Calculated properties

| Formula | Space group | Functional | Result |
|---|---|---|---|
| Ag₂V₂O₇ | #15 | r²SCAN | average volume of silver atoms by Bader partitioning 18.1 Å³; average volume of vanadium atoms by Bader partitioning 7.8 Å³; average volume of oxygen atoms by Bader partitioning 16.7 Å³ |
| Na₃RhH₄ | #63 | r²SCAN | average partial charge on sodium by Bader partitioning 0.82 e; average partial charge on rhodium by Bader partitioning -0.45 e; average partial charge on hydrogen by Bader partitioning -0.50 e |
| Y₄Ni₂Ge₄Bi | #12 | r²SCAN | volume per atom 20.4 Å³ per atom |
| ThCoGeN | #129 | r²SCAN | distance between the nearest cobalt and germanium atoms 2.34 Å; distance between the nearest thorium and nitrogen atoms 2.34 Å |
| BaAu3Ge | P4/nmm | r²SCAN | barium 5p occupation number per atom 6.0; barium 5p band centre (filled states only, Fermi level at zero) -13.94 eV; gold 5d occupation number per atom 9.7; gold 5d band centre (filled states only, Fermi level at zero) -4.75 eV; germanium 4s occupation number per atom 1.6; germanium 4s band centre (filled states only, Fermi level at zero) -9.11 eV |
| CdAt₂ | #164 | r²SCAN+rVV10 | energy above the ground-state hull 0.0 meV atom⁻¹; ρ_calc 7.64 g/cm³; formation energy with SOC -0.431 eV/atom |
| CsMoBr₆ | #15 | r²SCAN+U+rVV10 | volume per atom 31.6 Å³ per atom |
| UBr₃Cl | #12 | r²SCAN+rVV10 shifted to the HSE06 gap | refractive index at 43° from [001] at a wavelength of 589 nm 1.92; n (λ = 589 nm, E at 36° to a) 2.04; index of refraction along b at a wavelength of 589 nm 2.05 |
| AgCuAsS₄ | #82 | r²SCAN | arsenic 4p occupation number per atom 2.7; sulfur 3p occupation number per atom 4.6; sulfur 3p band centre (filled states only, Fermi level at zero) -3.02 eV |
| GaCrRuO₆ | #102 | r²SCAN+U | distance between the nearest chromium and oxygen atoms 1.90 Å; distance between the nearest ruthenium and oxygen atoms 1.92 Å; distance between the nearest gallium and oxygen atoms 1.95 Å |
| ZrAuZn | P-62m | r²SCAN | unscreened plasma energy of the conduction electrons 2.74 eV; lowest of the three principal unscreened plasma energies 0.86 eV; lowest plasmon excitation energy 13.25 eV; solar absorptance of an opaque sample 44 %; luminous transmittance of a 10 nm thick film 19 %; width of the hyperbolic region 0.16 eV |
| NaNdO₂ | #141 | r²SCAN | elastic tensor component C11 198 GPa; elastic tensor component C12 101 GPa; elastic tensor component C13 66.7 GPa; elastic tensor component C33 83.7 GPa; elastic tensor component C44 49.3 GPa; elastic tensor component C66 63.9 GPa |
| C₄H₈MnN₂O₆ | #15 | r²SCAN+U+rVV10 | distance between the nearest nitrogen and hydrogen atoms 1.02 Å; distance between the nearest hydrogen and carbon atoms 1.09 Å; distance between the nearest carbon and oxygen atoms 1.25 Å; distance between the nearest manganese and oxygen atoms 2.17 Å |
| EuZnB₅O₁₀ | #14 | r²SCAN | europium 5d occupation number per atom 1.1; occupied Eu 5d band center relative to the valence band maximum -3.14 eV; europium 4f occupation number per atom 6.2; occupied Eu 4f band center relative to the valence band maximum -0.89 eV; zinc 3d occupation number per atom 10; occupied Zn 3d band center relative to the valence band maximum -4.08 eV |
| C₁₂H₁₈Br₆ | #2 | r²SCAN+rVV10 | volume per atom 11.8 Å³ per atom |
| Na₂SiN₂ | #60 | r²SCAN shifted to the HSE06 gap | direct-transition absorption onset at α = 1 × 10⁴ cm⁻¹ 4.62 eV; computed absorption onset energy minus bandgap 1.07 eV; direct-transition absorption onset at α = 10 × 10⁴ cm⁻¹ 5.50 eV; direct optical absorption coefficient α at λ = 589 nm 0.00 per μm; limiting efficiency of a 0.5-micrometre-thick solar cell based on the direct absorption spectrum 0.0 % |
| CoCl₂·2H₂O | #12 | r²SCAN+U+rVV10 | main component Vzz of the EFG tensor at Cl -4.64 ×10²¹ V/m²; quadrupole asymmetry parameter for chlorine 0.52; Cl NQCC (absolute value) 9.16 MHz; highest ν_NQR(Cl) 4.78 MHz |
| PaPtCu | #194 | r²SCAN | Drude plasma frequency 3.24 eV; r.m.s. Fermi speed 3.39 ×10⁵ m/s; ρλ 18.0 ×10⁻¹⁶ Ω m²; plasma frequency along the direction where it is lowest 2.90 eV; largest principal plasma frequency 3.83 eV; product of resistivity and electron mean free path along the most favourable axis 14.2 ×10⁻¹⁶ Ω m² |
| InNbSeS | #156 | r²SCAN | Im ε_inter at ħω = 0.5 eV 53; Im ε_inter at ħω = 0.75 eV 42; Im ε_inter at ħω = 1 eV 30; Im ε_inter at ħω = 1.25 eV 10; Im ε_inter at ħω = 1.5 eV 5.5; Im ε_inter at ħω = 2 eV 10 |
| La6NiGa2 | P-62m | r²SCAN | Ga NQCC (absolute value) 24.7 MHz; highest ν_NQR(Ga) 12.3 MHz |
| V₇B₄C₄ | #71 | r²SCAN | elastic tensor component C44 204 GPa; elastic tensor component C55 202 GPa; elastic tensor component C66 274 GPa |
| FeCr₂O₈(NO₂) | #12 | r²SCAN+U+rVV10 shifted to the HSE06 gap | n(0) 2.19; optical permittivity ε_opt 4.80; real part of the complex refractive index at 589 nm 2.32; optical birefringence (λ → ∞) 0.114; refractive-index anisotropy at 589 nm 0.126; Abbe value 11 |
| CoNi2Zn4 | I4/mmm | r²SCAN | Drude plasma frequency 3.77 eV; r.m.s. Fermi speed 4.49 ×10⁵ m/s; ρλ 16.7 ×10⁻¹⁶ Ω m²; plasma frequency along the direction where it is lowest 3.23 eV; largest principal plasma frequency 4.67 eV; product of resistivity and electron mean free path along the most favourable axis 10.9 ×10⁻¹⁶ Ω m² |
| Gd6MoO12 | R-3 | r²SCAN | oxygen 2p occupation number per atom 4.8; occupied O 2p band center relative to the valence band maximum -1.95 eV |
| YPt4GaAl2 | R-3m | r²SCAN | width of the hyperbolic region 0.00 eV; average interband dielectric loss factor ε″ over the 800–2500 nm band 36 |
| PbInNpCl₆ | #163 | r²SCAN+U | E_VBM − E_VBM(opposite spin) 0.91 eV; width of the fully spin-polarized energy window above the CBM 0.39 eV |
| Y₂CoSn₄ | #38 | r²SCAN | elastic tensor component C44 30.2 GPa; elastic tensor component C55 35.0 GPa; elastic tensor component C66 45.1 GPa |
| SrGaGe | #194 | r²SCAN | elastic tensor component C11 120 GPa; elastic tensor component C12 27.7 GPa; elastic tensor component C13 27.6 GPa; elastic tensor component C33 67.2 GPa; elastic tensor component C44 41.5 GPa |
| Y₂AuSb₄ | #115 | r²SCAN+rVV10 | colour parameter L* 74; colour parameter a* 0.00; b* value 0.00; metric chroma C*ab 1 |
| SrCr₂O₄ | #11 | r²SCAN+U | incompressibility 149 GPa |
| NaCoCl₃ | #15 | r²SCAN+U+rVV10 | distance between the nearest cobalt and chlorine atoms 2.24 Å; distance between the nearest sodium and chlorine atoms 2.73 Å |
| La₃GaI₃ | #214 | r²SCAN+rVV10 | real part of the dielectric function at 633 nm 5.0; absorptive part ε2 of the complex permittivity for 633 nm light 6.6 |